First-principles data

When migration of the lithium interstitial in Ta [Im3̄m, No. 229] is calculated with r2SCAN meta-GGA, the Bader charge of Li (in the lowest state) is 0.75 e, the magnetic moment of Li (in the lowest state) is 0 μB, the relaxation volume (in the lowest state) is 13.6 Å³ and the shortest Li-Ta distance (in the lowest state) is 2.12 Å.

When migration of the lithium interstitial in NbC [Fm3̄m, No. 225] is calculated with r2SCAN meta-GGA, the Bader charge of Li (at the transition state) is 0.77 e, the magnetic moment of Li (at the transition state) is 0 μB, the relaxation volume (at the transition state) is 10.4 Å³, the shortest Li-C distance (at the transition state) is 1.76 Å and the shortest Li-Nb distance (at the transition state) is 2.02 Å.

When interstitial Li at the stacking fault (4,1) on (0001) in SiC [P63mc] (4H polytype, Zhdanov numbers counted towards the Si face, charge +1) is calculated with r2SCAN (VASP), the Bader charge of Li (on the lowest site near the fault's middle) is 0.8 e and the shortest Li-C distance (on the lowest site near the fault's middle) is 1.890 Å.

When Li substituting for Zn at an intrinsic stacking fault (ISF) on (111) in ZnS [F4̄3m, No. 216] (net charge -1 e) is calculated with r2SCAN meta-GGA, the Bader charge of Li (on the site nearest the fault plane) is 0.88 e, the distance from Li to its nearest atom (on the site nearest the fault plane) is 2.369 Å, the Bader charge of Li (far from the fault) is 0.88 e and the distance from Li to its nearest atom (far from the fault) is 2.362 Å.